Computed values

V_O with added N near the a-Al2O3/a-InGa3Zn2O8 interface, a-Al2O3 side of interface 2, d = 0.4 Å; HSE (remark: one site in one model; shallow levels aren't counted; the defect moves or rebonds away from this site; includes a wider rearrangement of the stack; a more oxidized form may be more stable); energetically favored charge state with the Fermi level at the top of the valence band of amorphous InGa3Zn2O8: 5 e
GaN (P63mc) at a doping level of 2.7×10²¹ cm⁻³ (6.25% substitution of N by Sn), periodically repeated neutral dopants, lattice constants fixed at the undoped r2SCAN values, no SOC; HSE06 on r2SCAN geometries (remark: not checked against measurements); dopant-induced energy shift of the lowest level arising from conduction-band-edge splitting in the majority-spin channel: -0.124 eV; spectral weight of the lowest CBM-derived majority-spin level: 74 %; 2nd-lowest majority-spin CBM sublevel shift (doped minus undoped): 1.626 eV; second-lowest split CB-edge level spectral weight, majority spin: 7 %
amorphous indium gallium zinc oxide with an atomic ratio of In:Ga:Zn = 3:1:1, O atom (bonded to 2 In and 1 Zn; 2.92 Å from the defect) at an O vacancy (charge +2; the missing O was bonded to 4 In; nearest metals In at 2.2 Å, In at 2.4 Å, In at 2.5 Å, In at 2.8 Å and Zn at 3.3 Å); LAK on r2SCAN geometries (remark: such values missed their lab check; a learned potential made the glass; includes a lasting rearrangement of the glass); C_Q(¹⁷O): 4.95 MHz
4H-SiC (P63mc), Hg on Si's site, 4H polytype, charge 0, spin 1, on the hexagonal site of Si, about Cs symmetry; r2SCAN on HSE06 geometries; total carbon spin population: 1.70 electrons; total mercury spin population: 0.20 electrons; total silicon spin population: 0.10 electrons
gaseous RhCp(CO)(N2), name: carbonyl(cyclopentadienyl)(dinitrogen)rhodium; G0W0@ωB97X-D3(BJ)//ωB97X-D3(BJ) (remark: not checked against measurements); vertical ionization energy from occupied level 13 (counted from the HOMO, degenerate levels as one): 17.8 eV; vertical ionization energy from occupied level 14 (counted from the HOMO, degenerate levels as one): 18.3 eV; vertical ionization energy from occupied level 15 (counted from the HOMO, degenerate levels as one): 18.4 eV; vertical ionization energy from occupied level 16 (counted from the HOMO, degenerate levels as one): 19.8 eV; vertical ionization energy from occupied level 17 (counted from the HOMO, degenerate levels as one): 22.8 eV; vertical ionization energy from occupied level 18 (counted from the HOMO, degenerate levels as one): 27.2 eV
clean Ta(110), ordered monolayer of the alkyne C20H38 (R-C≡CH → RCC* + ½ H2, R = octadecyl); rev-vdW-DF2 (remark: this kind of calculation missed its lab check); energetically most favorable coverage on a per-molecule basis (out of 3.72, 4.35 and 5.21): 3.72 molecules/nm²
wurtzite aluminum nitride, substitutional magnesium on the aluminum site paired with substitutional zinc on the aluminum site, charge +1, spin 3/2, about C1 symmetry, nucleus: N with 2 Al at 1.87 Å, 1 Zn at 2.00 Å and 1 Mg at 2.04 Å, 3.31 Å from the atom with the most spin; DD-PBE0 on HSE06 geometries (remark: the ground state is unsure); ¹⁴N Fermi contact hyperfine constant: 4.43 MHz; ¹⁴N anisotropic hyperfine constant b (A∥ = a + 2b): 8.31 MHz; ¹⁴N nuclear quadrupole coupling constant: 4.77 MHz; spin density integrated over the atom's Voronoi cell: 0.549 electrons
amorphous indium gallium zinc oxide with an atomic ratio of In:Ga:Zn = 1:1:2, Ga atom (bonded to 4 O; 3.26 Å from the defect) at an O vacancy holding one H (charge -1; as H on metal; the missing O was bonded to 1 Ga and 2 Zn; nearest metals Zn at 1.6 Å, Ga at 1.7 Å, Zn at 2.1 Å, Zn at 3.2 Å and Ga at 3.3 Å); HSE06 on r2SCAN geometries (remark: such values missed their lab check; a learned potential made the glass; it may ionize in a larger cell; metals trap two of the electrons, and in HSE06 such forms are almost never as stable as charge +1; the sign means little, as η is near 1); ⁷¹Ga quadrupole coupling constant (C_Q): 8.3 MHz
amorphous phase of In2O3, reaction In-O + H2 → In-H + H-O of one molecule with one In-O bond, one site picked for a low TS, d(In–O) = 2.13 Å, CN(attacked In) = 5 O, CN(leaving O) = 4 In, ∠In–O–In = 102°, 112°, 141° to the bond; r2SCAN on r2SCAN+rVV10 geometries (remark: barely checked against measurements; a learned potential made the glass; other bonds change too; probably about 0.2 eV too low, to judge by coupled cluster on molecules; the search is unsure in glasses with a metal; reducing the cations instead may be far more favourable; includes a lasting rearrangement of the glass); transition state energy ETS (referenced to the free gas and pristine glass): 0.95 eV
diamond-cubic germanium (Fd-3m), substitutional carbon atom paired with a hydrogen interstitial, at the measured lattice, charge 0, spin 1/2, about C3v symmetry, nucleus: Ge with 4 Ge at 2.43 to 2.45 Å, 3.78 Å from the atom with the most spin, mean of 3 alike; HSE; spin density integrated over the atom's Voronoi cell: 0.034 electrons; s-orbital spin population in the atom's PAW sphere: 0.005 electrons; PAW-sphere p spin population of the atom: 0.013 electrons; d-orbital spin population in the atom's PAW sphere: 0.002 electrons
a-InGaZnO4 terminated by OH at an areal density of 6.9 nm⁻², band of the rock of CH3 bonded to C (mixed with the rock of CH2 bonded to C and N; the higher in wavenumber of 2 such; one mode per cell) at the reacting site before the step O-SiH2(NEt2)* + H2O → O-SiH2(OH)* + HNEt2 (earlier: SiH2(NEt2)2 binds at O-H and loses NEt2 as HNEt2), cell covering 1.2 square nanometres; rev-vdW-DF2 (remark: not checked against measurements; one small patch, and a learned potential made the glass); IR intensity per cell with the field normal to the surface: 3.0 km/mol
fluorinated monoclinic HfO2(001), with 7.6 bridging F per nm², then modified (added HF: 0.9 per nm²), recoil ejection of F from the surface, F knocked outward at 0° to the surface normal, no atom higher, 1 F-Hf bond to the substrate, 1.06 nm² supercell at 0 K; r2SCAN molecular dynamics (remark: not checked against measurements; the fragment may still share charge with the slab where its flight was stopped; from the kinematics of one elastic head-on hit from behind, so not a sputtering threshold); E_min for He ions to deliver the threshold recoil: 14.0 eV; E_min for Ne ions to deliver the threshold recoil: 8.03 eV; E_min for Ar ions to deliver the threshold recoil: 9.18 eV; E_min for Kr ions to deliver the threshold recoil: 13.3 eV; E_min for Xe ions to deliver the threshold recoil: 18.2 eV; electron beam energy at the knock-on threshold: 65.3 keV